Simulation summary

We ran transition-state theory on r²SCAN+rVV10 on the reaction O-H* + Hf(NO3)4 → O-Hf(NO3)3* + HNO3 at a full inhibitor layer of (dimethylamino)trimethylsilane (bound by SiMe3(NMe2) + H* → SiC3H9* + C2H7N; 2.8 per nm²), less one molecule per cell, on amorphous SiO₂ with 4.1 OH/nm² (1.45 nm² cell, gas at 10 Pa) (remark: not checked against measurements; one patch of a glass that a learned potential made; the slab has a lower form; with estimated vibrations) and found that its log10(net TOF / s⁻¹) at 150 °C, without competing reactions is 0.8, its log10(net TOF / s⁻¹) at 250 °C, without competing reactions is 1.1 and its log10(net TOF / s⁻¹) at 350 °C, without competing reactions is 1.3.

We ran transition-state theory on r²SCAN+rVV10 on the reaction [C2H5O]* + MoCl5 → Cl* + [C2H5O]MoCl4 at a full inhibitor layer of ethanol (bound by EtOH + OH* → C2H5O* + H2O; 5.9 per nm²), less one molecule per cell, on amorphous HfO₂ with 6.7 OH/nm² (1.19 nm² cell, gas at 10 Pa) (remark: not checked against measurements; a structure isn't fully relaxed; from a constrained structure, not a true saddle; in the adsorbed product the ligand only bridges to the surface; its electronic state is in doubt; one patch of a glass that a learned potential made; the separated products may be too high; the top may be a constrained point on the way into the layer; with estimated vibrations) and found that its log10(net TOF / s⁻¹) at 250 °C, without competing reactions is -0.9, its log10(net TOF / s⁻¹) at 400 °C, without competing reactions is -1.2 and its log10(net TOF / s⁻¹) at 550 °C, without competing reactions is -1.3.

When the reaction O-H* + Mo(NtBu)2(NMe2)2 → O-Mo(NtBu)2(NMe2)* + HNMe2 (Mo(NtBu)2(NMe2)2 = bis(tert-butylimido)bis(dimethylamido)molybdenum) on OH/NH-covered β-Si₃N₄(0001), with 6.0 OH nm⁻² and 6.0 NH nm⁻² (1.50 nm² cell, gas at 10 Pa) is calculated with transition-state theory on HSE06-D3(BJ)//r²SCAN+rVV10 (remark: r2SCAN+rVV10 missed its lab check on sticking probabilities; a lower path may exist; the saddle may be that of another motion; the slab has a lower form), the log10(net TOF / s⁻¹) at 150 °C, without competing reactions is 4.2, the log10(net TOF / s⁻¹) at 250 °C, without competing reactions is 4.1, the log10(net TOF / s⁻¹) at 350 °C, without competing reactions is 3.4 and the log10(net TOF / s⁻¹) at 450 °C, without competing reactions is 2.4.

We ran transition-state theory on r²SCAN+rVV10 on the reaction Ru(chd)(CO)3 → C9H7O3Ru* + H* (by C-H scission; Ru(chd)(CO)3 = tricarbonyl(1,3-cyclohexadiene)ruthenium) at a full inhibitor layer of ethanol (bound by EtOH → C2H5O* + ½ H2; 5.7 per nm²), less one molecule per cell, on clean (0001) facet of Ru (1.57 nm² cell, gas at 10 Pa) (remark: not checked against measurements; an unconfirmed saddle; assumes that the H is carried off; the inhibitors move aside, over an unknown barrier; with estimated vibrations) and found that its log10(net TOF / s⁻¹) at 150 °C, without competing reactions is -2.4, its log10(net TOF / s⁻¹) at 250 °C, without competing reactions is -2.7 and its log10(net TOF / s⁻¹) at 350 °C, without competing reactions is -2.8.

When the reaction HCOOH → O2CH* + H* (by O-H scission) on amorphous Al₂O₃ with 7.2 OH/nm² (1.11 nm² cell, gas at 10 Pa) is calculated with transition-state theory on optB88-vdW//r²SCAN+rVV10 (remark: r2SCAN+rVV10 missed its lab check on sticking probabilities; includes a surface proton's move; one patch of a glass that a learned potential made; the product can fall back, so it assumes a further step that takes 1 s; the slab has a lower form; with estimated vibrations), the log10(net TOF / s⁻¹) at 150 °C, without competing reactions is 1.5, the log10(net TOF / s⁻¹) at 250 °C, without competing reactions is -0.5, the log10(net TOF / s⁻¹) at 350 °C, without competing reactions is -2.6 and the log10(net TOF / s⁻¹) at 450 °C, without competing reactions is -4.1.

When the reaction C2H3O2* + H2O → AcOH + OH* at a full inhibitor layer of acetic acid (bound by AcOH → C2H3O2* + ½ H2; 7.4 per nm²) on clean (110) facet of W (1.48 nm² cell, gas at 10 Pa) is calculated with transition-state theory on optB88-vdW//r²SCAN+rVV10 (remark: r2SCAN+rVV10 missed its lab check on layers' densities and losses; a higher saddle may lie on the way; an unconfirmed saddle; an upper limit; the loss may only thin the layer), the log10(net TOF / s⁻¹) at 150 °C, without competing reactions is -26.2, the log10(net TOF / s⁻¹) at 250 °C, without competing reactions is -21.1, the log10(net TOF / s⁻¹) at 350 °C, without competing reactions is -17.7 and the log10(net TOF / s⁻¹) at 450 °C, without competing reactions is -15.2.

When the reaction RuCp2 → C10H9Ru* + H* (by C-H scission, on the surface's metal atoms; RuCp2 = bis(cyclopentadienyl)ruthenium) at a full inhibitor layer of butylphosphonic acid (bound by BuPO3H2 → PC4H10O3* + ½ H2; 5.6 per nm²), less one molecule per cell, on bare TiN(100) slab (1.78 nm² cell, gas at 10 Pa) is calculated with transition-state theory on r²SCAN+rVV10 (remark: not checked against measurements; from a constrained structure, not a true saddle; the final products' energy is unknown; with estimated vibrations), the log10(net TOF / s⁻¹) at 150 °C, without competing reactions is -55.4, the log10(net TOF / s⁻¹) at 250 °C, without competing reactions is -44.8 and the log10(net TOF / s⁻¹) at 350 °C, without competing reactions is -37.5.